r²SCAN-L gives Ag2 In1 Lu1 [Fm3̄m, #225] (with the lattice vectors of ScAg₂In) an average DOS within approximately ±0.2 eV of the Fermi level of 0.327 states/eV per atom and an average electron speed at the Fermi level of 7.675 10⁵ m/s.